Calculated properties

ordered B₂CSe₀.₇₅S₀.₂₅ in #5; DD-r2SCANH; energy at which optical absorption first reaches 10 per micrometre 4.831 eV; reflectance at 589 nm 22.82 %; index of refraction at 589 nm 2.829; k at 589 nm 0.002; index of refraction at 193 nm 4.532; k at 193 nm 1.422
La₆AuAg₂ in #164; PBEsol; density of states N(E) averaged over approximately EF ± 0.2 eV 1.011 states/eV per atom